Calculated properties

Crystal; Space group; Case; Theory; Remark; Result; expt.
Ga2SbBi; R3m; V(Ga)^0 (next to 3 Bi and 1 Sb), supercell of 28 atoms; PBE; -; density of states within about 0.4 eV of the Fermi level 0.290 states/eV per atom; -
GaAlNP; Pmn21; -; PET-OMat-S (machine-learned potential); -; energy of formation -0.5 eV per atom; -
Pb3SnS2Se2; -; 2D sheet; PBEsol; -; energy of mixing from Sn2SSe and Pb2SSe as such sheets 3.696 meV/atom; -
güggenite (Cu2MgO3); -; (0 1 0)-oriented surface, 19.0 Å thick film; PBE; doubtful; spin polarisation near the Fermi level -6.86 %; -
K2BrI (1 1 0); P4/mmm; 8.9 Å thick film; PBE+rVV10L; doubtful: it includes the strain energy of another functional's geometry; surface energy 0.2 J/m²; -
In2NP (11-20); P3m1; 7.6 Å thick film; PBE+D3(BJ); -; ionization potential 5.2 eV; -
AuIn2; Fm-3m; (110) surface, 6.9 Å film; LDA; doubtful; density of states within about 0.2 eV of the Fermi level 0.393 states/eV per atom; -
NbTaN2; P-6m2; B(i)^0, 36-atom simulation cell, with respect to the elemental phases; MACE-MPA-0 (machine-learned potential); -; defect formation energy 3.2 eV; -
AlVC2; P63mc; (10-10) surface, 14.3 Å film; LDA; doubtful; work function 5.4 eV; -
AlGaInSb3 (1 0 0); Imm2; 11.1 Å thick film; PBEsol+D3; -; electron affinity 4.0 eV; -
GeTiO3; -; sheet; PBEsol; -; electron affinity 4.0 eV; -
MgZn2CdO4; Pm; -; SevenNet-l3i5 (machine-learned potential); -; energy of formation -1.6 eV per atom; -
ZrSi3O8; P3; neutral O vacancy (site 4 of 4), 36-atom cell, from the pure elements; PBE; doubtful: it includes the strain energy of another functional's geometry; defect formation energy 5.3 eV; -
Al3BAs4; P3m1; C(As) (site 4 of 4), substitution level 1/16; PBE+D3(BJ); doubtful: it includes the strain energy of another functional's geometry; substitution energy 0.9 eV; -
NiCoFe2B2; Fmm2; -; r2SCAN; -; "density of states within about 0.2 eV of the Fermi level 0.566 states/eV per atom; spin polarisation near the Fermi level -52.59 %; largest spin moment on one atom 2.296 μB"; -
Ga3NP2; P3m1; O(N), substitution level 1/4; PBEsol; -; "lattice constant a 3.741 Å; lattice constant c 8.846 Å; mean distance from the doped site to its 4 nearest neighbours 2.321 Å; change in volume per atom 3.191 %"; -
AgSbSeTe (11-20); P3m1; 6.4 Å thick film; PBE; -; electron affinity 4.5 eV; -
MoTaSe4; P-6m2; W(Mo), -0.75% biaxial strain in the (0001) plane, 1/4 doping; r2SCAN+rVV10; doubtful: it includes the strain energy of another functional's geometry; substitution energy 0.4 eV; -
Sn2Cr; -; (0001) slab, thickness ≈ 10 Å; PBE; -; work function 4.1 eV; -
Hg7Rb2; P-3m1; Ba(Rb), 16.7% Ba doping; PBEsol; -; "lattice constant a 6.824 Å; lattice constant c 6.412 Å; mean distance from the doped site to its 18 nearest neighbours 3.842 Å; change in volume per atom -1.572 %"; -
BiNaF6; Fm-3m; -; SevenNet-0 (machine-learned potential); -; energy of formation -2.1 eV per atom; -
VTiZrN3 (11-20); P3m1; 7.6 Å thick film; PBE; -; density of states within about 0.2 eV of the Fermi level 0.568 states/eV per atom; -
V3NbSe8; C2/m; -; r2SCAN; -; mean distance from V to its 6 nearest neighbours 2.523 Å; -
GaInPAs; Pmm2; Cd(In), substitution level 1/8; PBE; -; "lattice constant a 4.087 Å; lattice constant b 4.132 Å; lattice constant c 5.907 Å; mean distance from the doped site to its 4 nearest neighbours 2.593 Å; change in volume per atom -0.265 %"; -
WTa (1 0 0); Cmmm; 8.0 Å thick film; LDA; -; density of states within about 0.2 eV of the Fermi level 0.939 states/eV per atom; -
AlGa3O6; R3; -; PBE; -; "highest zone-centre vibration of the computed cell 654.1 cm⁻¹; energy of mixing from Al2O3 and Ga2O3 in the R-3 structure 10.70 meV/atom"; -
AlCu (1 1 0); P4/mmm; 8.2 Å thick film; revPBE; -; calculated band gap 0.0 eV; bulk AlCu (body-centered orthorhombic): band gap = 0 eV (metallic, no gap)
Ga3Al2As5; Imm2; (100) surface, 4.1 Å film; PBE0@PBE; -; calculated band gap 3.1 eV; Al0.40Ga0.60As (alloy, F-43m): band gap = 1.92 eV (film, 296 K, band-edge photoluminescence peak energy, composition by AES)
VMoS4; P-6m2; Sc(V), substitution level 1/4; r2SCAN; doubtful: it includes the strain energy of another functional's geometry; substitution energy 0.0 eV; -
Ga9Rb2Cs; I-4m2; -; PET-OMat-S (machine-learned potential); -; "elastic constant C44 21.01 GPa; highest zone-centre vibration of the computed cell 231.7 cm⁻¹; energy of mixing from RbGa3 and CsGa3 in the I-4m2 structure 3.116 meV/atom; Poisson's ratio (Hill average) 0.217; longitudinal speed of sound in a polycrystal 3.378 km/s; transverse speed of sound in a polycrystal 2.031 km/s"; -
PbC2O4; P-1; -; LDA; -; mean electron mass 1.70 electron masses; -
NbCo2Al; P4/mmm; (110) surface, 7.8 Å film; r2SCAN; -; density of states within about 0.2 eV of the Fermi level 1.046 states/eV per atom; -